Simulation summary

LiNbO3-type MgSiO3, neutral Va_Mg center, simulation box of 40 atoms / DFT (r2SCAN) / net spin moment of the cell 2 μB / largest spin moment on one atom 0.261 μB
PtNiSi2 (Pmc21, no. 26) / MACE-MPA-0 (machine-learned potential) / volume 13.7 Å³ per atom
1T-TiSe2, 2D sheet, 2 ML / rev-vdW-DF2 / density of states within about 0.2 eV of the Fermi level 0.277 states/eV per atom
Sr2Cl3I (P-6m2) / DFT (r2SCAN) / energy of formation -2.42 eV per atom
SnPtS3Se (Ima2, no. 46) / DFT (r2SCAN) / lattice constant a 7.524 Å / lattice constant b 10.23 Å / lattice constant c 7.195 Å
cubic La2O3 (Ia-3), Y substituting for La (site 2 of 2), 1 in 16 / AM05 (remark: doubtful: it includes the strain energy of another functional's geometry) / substitution energy -0.25 eV
rock-salt GaN (Fm-3m, no. 225), (001) face, 10.7 Å thick / hybrid DFT (HSE06) / ionization potential 5.30 eV [measured: GaN (P63mc): ionisation energy = 7.5 eV (p-type; sum of electron affinity and band gap)]
PbCaZr2O6 (I-42m) / mBJ / calculated band gap 4.36 eV
SnGeBi2Sb2Te8, 2D sheet / DFT (PBEsol) (remark: doubtful) / ionization potential 4.92 eV
ThSc (P4/mmm, no. 123) / r2SCAN+rVV10 / volume 28.3 Å³ per atom
Ta2N (I41/amd, no. 141) / DFT (LDA) / density of states within about 0.2 eV of the Fermi level 0.394 states/eV per atom
Si2P2O (Cmc21, no. 36), (010) face, 12.7 Å thick / DFT (LDA) / calculated band gap 0.99 eV
Zn2Al5 (C2/m, no. 12), neutral Va_Al center (next to 10 Al and 2 Zn), 35-atom host supercell, Zn-rich regime / DFT (LDA) (remark: doubtful: it includes the strain energy of another functional's geometry) / defect formation energy 0.71 eV
GeSiCSn (P3m1, no. 156), (11-20) face, 5.6 Å thick / DFT (PBEsol) / density of states within about 0.2 eV of the Fermi level 0.326 states/eV per atom
Janus SnSSe (P3m1), sheet, 5 layers / rev-vdW-DF2 (remark: doubtful: the gap is so narrow that the bands may be inverted) / mean electron mass 0.37 electron masses
α-SnO (P4/nmm) / SevenNet-l3i5 (machine-learned potential) (remark: doubtful: it includes the strain energy of another functional's geometry) / energy of formation -1.28 eV per atom [measured: formation enthalpy = -67.7 kcal/mol (291 K)]